First-principles data

When the gas-phase reaction Fe(C6H6)(dmbd) → Fe(C6H6) + dmbd (dmbd: 2,3-dimethylbutadiene) is calculated with CCSD(T)//PBE0-D3(BJ) (remark: not checked against measurements; a large T1 diagnostic; the program warned about an electronic state), the bond dissociation enthalpy at 298 K is 297.6 kJ/mol. When O out-diffusion at the Si-terminated hexagonal MoSi2(10-11) surface (the most weakly bound atom of an adsorbed layer of 5.6 O atoms/nm² (4 per cell), with the others left on the surface, from its most stable site 2.15 to 4.3 Å deep to that up to 2.15 Å deep) is calculated with RPBE on rescaled rev-vdW-DF2 geometries (remark: not checked against measurements; not the effective barrier, as the route passes a lower minimum that would trap the atom), the energy of the saddle point relative to the starting site (without zero-point energy) is 0.29 eV. We ran r²SCAN+rVV10 on the band of the rock of CH3 bonded to N (the 2nd highest in wavenumber of 4 such; one mode per cell) at the reacting site after the step SiMe3(NMe2) → SiMe3* + NMe2* on pristine Au(111) slab (1.2 nm² cell) (remark: such values missed their lab check in r2SCAN+rVV10; the real surface's full reconstruction is left out; the product may have lower forms) and found that its harmonic wavenumber is 1120 cm-1 and its harmonic wavenumber with D in place of H is 911 cm-1. When an ordered monolayer of the sulfonic acid C6H6O3S (R-SO3H → RSO3* + H*, R = phenyl, H* on a surface anion) on bare monoclinic ZrO2(-111) (2.25 molecules per nm², 1 per cell) is calculated with rev-vdW-DF2 (remark: this kind of calculation missed its lab check; such changes were mostly too negative), the change in work function on coating (the step in the vacuum level, with no band bending) is -0.14 eV.